First-principles data

crystal, system, functional, H-O Mayer bond order (longer reacting bond in the second reactant)
gas-phase reaction Al(CH3CH(CH3)O)(CH3)2 + HOSiH2OSiH2OH → Al(OSiH2OSiH2OH)(CH3CH(CH3)O)(CH3) + CH4, second reactant: a molecular model of a pair of neighbouring silanols; surface modeled: silica, ωB97X-D3(BJ), 0.93
gas-phase reaction MoO2Br2 + HOSiH2OSiH2OH → MoO2(OSiH2OSiH2OH)Br + HBr, second reactant: a molecular model of a pair of neighbouring silanols; surface modeled: silica, ωB97X-D3(BJ), 0.93
gas-phase reaction Si(CH3)3(N(CH3)2) + HOSiH2OSiH2OH → Si(CH3)3(OSiH2OSiH2OH) + HN(CH3)2, second reactant: a molecular model of a pair of neighbouring silanols; surface modeled: silica, ωB97X-D3(BJ), 0.93